Calculated properties

## AuPbBi in P3m1, +2% biaxial strain in the (0001) plane, other dimensions held
HSE06 results
density of states within about 0.2 eV of the Fermi energy: 0.329 states/eV per atom
average Fermi velocity: 8.964 10⁵ m/s

## intermetallic Hf$_4$WMn$_5$ in P4/mmm, No. 123
r2SCAN results
density of states within about 0.2 eV of the Fermi energy: 0.620 states/eV per atom
spin polarization near E$_F$: -12.27 %
largest atomic spin magnetic moment: 3.305 μ_B

## uranium cobalt silicide (UCo$_5$Si$_3$) in P4/mmm, No. 123
PBEsol results
remark: doubtful
density of states within about 0.2 eV of the Fermi energy: 1.870 states/eV per atom
spin polarization near E$_F$: -1.39 %

## intermetallic ZrIrNiSn in R3m, No. 160
TASK results
density of states within about 0.2 eV of the Fermi energy: 0.685 states/eV per atom
average Fermi velocity: 3.473 10⁵ m/s

## Nb$_2$GaC (niobium gallium carbide) in R$\bar{3}$m, No. 166
MS2 results
density of states within about 0.2 eV of the Fermi energy: 0.440 states/eV per atom
average Fermi velocity: 4.819 10⁵ m/s

## intermetallic Ti$_2$CrMo in P4/mmm, No. 123, same cell size and shape as V$_2$CrMo
PBEsol results
density of states within about 0.2 eV of the Fermi energy: 1.447 states/eV per atom
average Fermi velocity: 3.900 10⁵ m/s
spin polarization near E$_F$: -13.23 %
largest atomic spin magnetic moment: 0.814 μ_B

## intermetallic MgLa$_2$Li$_3$Al$_4$ in P$\bar{4}$m2, No. 115
HSE06 results
density of states within about 0.2 eV of the Fermi energy: 0.585 states/eV per atom

## intermetallic Pd$_4$NiCuSn$_2$ in Pmmm, No. 47
r2SCAN results
density of states within about 0.2 eV of the Fermi energy: 0.390 states/eV per atom